r²SCAN+rVV10//rev-vdW-DF2 run on reaction CuI* + SiH3* → Cu* + SiH3I* on Cu(111) (remark: the same calculation in rev-vdW-DF2 missed its lab check) finished: activation barrier from reactants adsorbed at infinite separation = 1.11 eV
HISS + transition-state theory with a kT/h prefactor run on O vacancy near the interface between amorphous Al2O3 and bixbyite In2O3(001), Al2O3 on top, 0.1 Å into the bixbyite In2O3 from interface 2, total charge +1, reaction: H in the O vacancy → the vacancy + H on a nearby anion (remark: one path at one site in one model; may include a change elsewhere in the stack; not checked against measurements) finished: log10 kf (kf in s⁻¹, ZPE-corrected) at 125 °C = -7.5, log10 kf (kf in s⁻¹, ZPE-corrected) at 400 °C = 1.1, log10(k_rev/s⁻¹) with zero-point energy correction at 125 °C = -11.5, log10(k_rev/s⁻¹) with zero-point energy correction at 400 °C = -1.3
r²SCAN+rVV10 run on the 180° domain wall on (31-40) in wurtzite BN, an IDB* with a kink every 3½ cells, whose step moves those kinks, at +2% biaxial strain across the polar axis (remark: not checked against measurements) finished: areal energy density of the domain wall = 842.2 mJ/m², activation energy per unit area for moving the entire domain wall one step = 450.8 mJ/m², electric field at which the barrier to whole-wall motion vanishes at 0 K = 68 MV/cm, domain-to-domain polarization change, ΔP = 414.2 μC/cm²
HSE06 run on wurtzite gallium nitride in P6_3mc, No. 186, Fe–H complex (Fe_{Ga}–H_{i}), charge +1, spin 5/2, about C3v symmetry, nucleus: Ga with 4 N at 1.93 to 2.08 Å, 4.29 Å from the atom with the most spin (remark: the isotropic part lacks core polarization) finished: smallest-magnitude principal value of the ⁶⁹Ga hyperfine tensor = 9.74 MHz, ⁶⁹Ga principal hyperfine coupling constant (second largest in magnitude) = 9.74 MHz, largest-magnitude principal value of the ⁶⁹Ga hyperfine tensor = 16.1 MHz
harmonic transition-state theory on RPBE//rev-vdW-DF2 run on elementary step CH3C(CH2)NCCH3* + * → CH3CNC(CH2)CH2* + H* on θ-CuAl2(001) with Al termination finished: base-10 logarithm of the forward reaction rate constant in s⁻¹ at 200 °C = 0.7, base-10 logarithm of the forward reaction rate constant in s⁻¹ at 300 °C = 2.9, base-10 logarithm of the forward reaction rate constant in s⁻¹ at 400 °C = 4.4, log10(k_rev/s⁻¹) at 300 °C, per site at unit coverages = 4.6
r²SCAN+rVV10 run on antipolar o-ZrO2 (Pbca) with 6.25% Mg cation substitution compensated by 3.12% vacancies on the O sublattice, fully relaxed, single Zr30Mg2O62 SQS (remark: not checked against measurements) finished: shortest lattice parameter of the pseudocubic cell = 5.037 Å, second-longest pseudocubic lattice parameter = 5.109 Å, longest pseudocubic lattice parameter = 5.218 Å
HISS run on interstitial O in amorphous In-Ga-Zn oxide (In:Ga:Zn = 1:3:6), at a site where it rests at charge 0 as a peroxide ion, with O bonded to Ga at 2.25 Å, In at 2.27 Å, and O bonded to Ga at 1.92 Å, Zn at 2.03 Å, Zn at 2.27 Å (remark: a learned potential made the glass; not checked against measurements, and a related check on crystals missed; one site in one model) finished: transition level (0/2−) below Ec = 1.42 eV, transition level (0/2−) above Ev = 2.12 eV
ωB97M-V/SMD//B3LYP-D4 with no outer waters run on aqueous species Ag(OH)2⁻, singlet state, linear geometry finished: WBO(Ag–OH) = 0.31
RPBE run on Zr-doped Rh(111) with 0.25 ML Zr substituted in the surface layer (remark: the added element's arrangement is assumed) finished: vacuum work function = 4.43 eV
one-shot HSE06 on r²SCAN+rVV10 orbitals and geometries run on vacuum-separated HfO2 (112) slab containing 8 cation planes and constructed from the tetragonal structure (space group P42/nmc), indexed with a = 3.6 Å, b = 3.6 Å, c = 5.2 Å, O adatoms in a peroxo configuration, 3 per 36 Å² cell on each face (remark: not checked against measurements; it may have no barrier to the lower form; only metastable) finished: γ_surf (mean of both faces, relative to the crystal and free O2 at 0 K) = 2.28 J/m2, formation energy relative to monoclinic P21/c bulk and gas-phase O2 at 0 K = 802.5 meV per cation, adsorption energy per O atom as peroxide, relative to the bare film and O2 (negative if favorable) = 0.445 eV, Δ(E_vac − E_VBM) relative to the bare film (bulk VBM, mean of the two faces) = 2.44 eV
transition-state theory on r²SCAN+rVV10 run on ZrSiO4 glass, reaction Si-O + H2O → Si-OH + H-O of one molecule with one Si-O bond, attack on Si in one SiO4 unit, breaking a representative 1.58 Å bond to the O that bridges 1 Si and 1 Zr at 140° (remark: not checked against measurements; a learned potential made the glass; other bonds change too; may be several orders of magnitude too high; the search is unsure in glasses with a metal; the attacked bond doesn't fully break; no tunnelling or back reaction) finished: log10(r/s⁻¹) for the per-bond rate r at 25 °C and an equilibrium gas pressure of 1 bar = -20.9
transition-state theory on r²SCAN+rVV10 run on a-Si3N4 with 4.3 NH2/nm² and 4.3 NH/nm², reaction [C5H7O2]* + Mo(MeCp)(CO)2(NO) → [C5H7O2]Mo(MeCp)(CO)(NO)* + CO (Mo(MeCp)(CO)2(NO) = dicarbonyl(methylcyclopentadienyl)(nitrosyl)molybdenum) at a full inhibitor layer of acetylacetone (enol) (bound by Hacac + NH2* → C5H7O2* + NH3; 3.4 per nm²), A = 1.16 nm², P = 10 Pa (remark: not checked against measurements; from a constrained structure, not a true saddle; its edge-sharing tetrahedra may be unusually reactive; one patch of a glass that a learned potential made; the slab has a lower form; with estimated vibrations) finished: log10 of the site-normalised net rate (s⁻¹) at 150 °C, parallel reactions not considered = -14.8, log10 of the site-normalised net rate (s⁻¹) at 250 °C, parallel reactions not considered = -12.3, log10 of the site-normalised net rate (s⁻¹) at 350 °C, parallel reactions not considered = -10.6
ωB97M-V/C-PCM//B3LYP-D4 run on Si–O bond scission in aqueous Si(OH)2F-OSi(OH)3, a molecular model of SiO2, by H2O with the aid of NH3, 3 added explicit waters, c(etchant) = 1 mol/L, along the associative path (remark: this method missed its lab check) finished: Gibbs free energy of the product complex relative to the separated reactants at 25 °C = 24.9 kJ mol⁻¹
ωB97M-V//ωB97X-D3(BJ) run on gaseous AsO2(OH), name: hydroxodioxoarsenic finished: O 2p character of the orbital vacated on vertical ionization = 97 %, root-mean-square (RMS) radius of the orbital from which the electron is removed in vertical ionization = 1.3 Å
PBEsol run on wurtzite ZnO with Li on 4.17% of the cation sites and B on 4.17% of the cation sites, stress-free, one quasi-random Zn44Li2B2O48 cell, single domain (remark: the same calculation in r2SCAN+rVV10 missed its lab check) finished: piezoelectric modulus d33 = 10.9 pm/V, piezoelectric modulus d31 = -5.5 pm/V, piezoelectric modulus d15 = -12.7 pm/V, d33,f of a substrate-clamped film along the c axis = 5.57 pm/V
rev-vdW-DF2//r²SCAN+rVV10 run on Cu2O(100) with 5.6 bridging OH per nm² (a model of copper's native oxide), reaction O-H* + Ru(PhEt)(Et-chd) → O-Ru(PhEt)(Et-chd·H)* (Ru(PhEt)(Et-chd) = (1-ethyl-1,4-cyclohexadiene)(ethylbenzene)ruthenium), 1.43 nm² cell (remark: r2SCAN+rVV10 missed its lab check on barriers; a lower path may exist) finished: ΔETS (vs. separated reactants) = 0.71 eV